Simulation summary

## VFe2B4 (space group Immm)
r2SCAN results
d ln M/d ln V: 2.24
hydrostatic bulk modulus: 241 GPa